Simulation summary

| Crystal | Case | Functional | Remark | Result |
|---|---|---|---|---|
| amorphous InZnO_x (In/Zn = 1/5) | Zn atom (neighbours O at 1.91, 1.93 and 2.02 Å; H at 1.71 Å; nearest metal Zn at 2.72 Å; 1.71 Å from the defect) at interstitial H (charge -1; as H on metal; nearest metals Zn at 1.7 Å, In at 1.9 Å, Zn at 2.7 Å, Zn at 2.8 Å and Zn at 3.0 Å) | LAK on r2SCAN geometries | such values missed their lab check; a learned potential made the glass; usually not the lowest form at this charge; includes a lasting rearrangement of the glass | QCC C_Q for Zn-67 -22.5 MHz; quadrupole asymmetry parameter η 0.64 |
| amorphous mixed oxide of indium, gallium and zinc in the atomic proportions 1:3:6 | Zn atom (bonded to 4 O; 3.67 Å from the defect) (the lower in coupling of 2 such) at interstitial H (charge -1; as H on metal; nearest metals Zn at 1.7 Å, Zn at 1.9 Å, Zn at 2.0 Å, Zn at 3.1 Å and Zn at 3.4 Å) | LAK on r2SCAN geometries | such values missed their lab check; a learned potential made the glass; usually not the lowest form at this charge; includes a lasting rearrangement of the glass | QCC C_Q for Zn-67 13.9 MHz |
| amorphous Ga-Zn oxide (Ga:Zn = 1:2) | Zn atom (bonded to 4 O at 1.86 to 2.04 Å), defect-free, quenched sample 6 | HSE06 on r2SCAN geometries | such values missed their lab check; a learned potential made the glass | QCC C_Q for Zn-67 -24.8 MHz |
| amorphous InZnO_x (In/Zn = 1/3) | Zn atom (bonded to 4 O; 3.33 Å from the defect) at an O vacancy (charge +2; the missing O was bonded to 4 Zn; nearest metals Zn at 1.9 Å, Zn at 2.1 Å, Zn at 2.4 Å, Zn at 2.9 Å and Zn at 2.9 Å) | LAK on r2SCAN geometries | such values missed their lab check; a learned potential made the glass | QCC C_Q for Zn-67 -6.4 MHz |
| amorphous GaZnO_x (Ga/Zn = 1/5) | Zn atom (bonded to 4 O at 1.95 to 2.03 Å), pristine, quenched model 5 | r²SCAN | such values missed their lab check; a learned potential made the glass | QCC C_Q for Zn-67 31.9 MHz; quadrupole asymmetry parameter η 0.25 |
| amorphous InZnO_x (In/Zn = 1/2) | Zn atom (neighbours O at 1.90, 1.92 and 1.96 Å; nearest metal Zn at 2.91 Å; 2.24 Å from the defect) at an O vacancy (charge +2; the missing O was bonded to 2 In and 2 Zn; nearest metals In at 2.2 Å, Zn at 2.2 Å, In at 2.3 Å, Zn at 2.8 Å and Zn at 3.4 Å) | r²SCAN | such values missed their lab check; a learned potential made the glass | QCC C_Q for Zn-67 49.6 MHz; quadrupole asymmetry parameter η 0.43 |